DFT (PBE) predicts that Hf-site Zr (next to 6 N) in Hf3CN2 (P-3m1, #164) (under +0.8% of biaxial strain in the (0001) plane ({111} on the underlying cubic axes), 8.33% Zr) has a DOS within ~0.4 eV of EF of 0.278 states/eV per atom.

DFT (PBE) gives a neutral Si-on-C antisite (site 5 of 5) in 15R-SiC (40-atom cell, Si-rich) a ΔEf of 4.17 eV.